## LiCrO2 (space group C2/m), +1.5% biaxial strain in the (001) plane, other dimensions held
PBEsol results
theoretical bandgap energy: 1.31 eV

## Ti3Ru3IrPt2Sn3 (space group Imm2), uniaxially strained by +0.75% along [100]
HSE06 results
theoretical bandgap energy: 0.00 eV

## Rh-Pd-Zn compound RhPd4Zn5 (space group P4/mmm), uniaxially strained by +3% along [001]
WC results
theoretical bandgap energy: 0.00 eV

## BaSrLaTaO6 (space group Cm), uniaxially strained by +1.5% along [001]
PBEsol results
theoretical bandgap energy: 3.63 eV

## Ta-Pd compound TaPd2 (space group Immm)
HSE06 results
theoretical bandgap energy: 0.00 eV

## Hf4Rh4Sb3As (space group P-43m), with the lattice vectors of Ti4Rh4Sb3As
HSE06 results
theoretical bandgap energy: 1.70 eV

## ZrSn2S2Se4 (space group Cm), at 4 GPa
ωB97X results
theoretical bandgap energy: 4.98 eV

## In4AgAl3 (space group P4/mmm)
HSEsol+SOC results
theoretical bandgap energy: 0.00 eV

## TiNb2CoCu6 (space group P4mm)
r2SCAN results
theoretical bandgap energy: 0.00 eV

## CH3SiNO (space group Pnma)
r2SCANh+SOC results
theoretical bandgap energy: 7.01 eV

## rubidium ruthenium hydride (Rb3RuH6) (space group Fm-3m), 3 GPa
HSEsol results
theoretical bandgap energy: 1.55 eV

## magnesium tin zinc oxide (Mg2SnZnO4) (space group P2/m)
M06-SX results
theoretical bandgap energy: 1.46 eV

## arsenopyrite-type RhSb2
CAM-B3LYP results
theoretical bandgap energy: 2.45 eV

## magnesium mercury zinc sulfide (Mg3HgZnS5) (space group R3m)
LDA results
theoretical bandgap energy: 1.21 eV

## PbSnSeTe (space group P63mc)
r2SCAN+rVV10 results
theoretical bandgap energy: 0.59 eV

## Si3ZrO8 (space group P-42m)
GW (G0W0 from HSE06) results
theoretical bandgap energy: 6.53 eV

## Li2HgSiSSe3 (space group P1), P1 configuration, 50% heteroatomic pairs
TASK results
theoretical bandgap energy: 2.02 eV

## ZnAl2GeN4 (space group I-42m)
HSE06 results
theoretical bandgap energy: 4.28 eV

## gadolinium scandium oxide (Gd2ScO2) (space group I4/mmm)
HSE06 results
theoretical bandgap energy: 0.00 eV

## Cs2GeF2Br2Cl2 (space group Fmmm)
LC-ωPBE results
theoretical bandgap energy: 9.35 eV

## IF3 (space group P-1)
HSE06+D3 results
theoretical bandgap energy: 3.25 eV

## Mn2IrCo2PdGa2 (space group P-4m2), 2 GPa
optB86b-vdW results
theoretical bandgap energy: 0.00 eV

## C5H8N4O4 (space group Cc), 4 GPa
HSE06+D3(BJ) results
theoretical bandgap energy: 4.68 eV

## yttrium ruthenium tin germanide (Y3RuSn3Ge2) (space group P-62m), uniaxially strained by -1.5% along [1-100]
r2SCAN results
theoretical bandgap energy: 0.00 eV